| Formula | Case | Functional | Remark | Calculated harmonic O-H stretch frequency [cm⁻¹] | Bond length d(O-H) [Å] | Bader charge of H [e] |
|---|---|---|---|---|---|---|
| low-density a-InGaZnO$_4$ (4.75 g/cm³) with interstitial H | q = +1, O–H group with O–In = 2.18, 2.20 Å and H···O = 2.62 Å to the next O | r2SCAN | a learned potential made the glass; this method's wavenumbers just missed their lab check | 3700 | 0.970 | 0.58 |